Calculated properties

Ge1 In6 Sr2 (P-3m1) / DFT-PBEsol / E<sub>form</sub>: -0.3 eV/atom
tetragonal TlS (I4/mcm) / DFT (LDA) / computed energy gap: 0.5 eV [expt.: band gap = 0.9 eV]
Au2 Cd1 Ge1 S4 (Pmn2<sub>1</sub>), -1.6% biaxial strain in the (100) plane / DFT-PBEsol / cell volume per atom: 22 A^3/atom
Al7 As4 P1 Sb2 (R3m) / BEEF-vdW / S-wave velocity of the polycrystalline material: 3.192 km s⁻¹ / Debye temperature from elastic constants: 360.3 K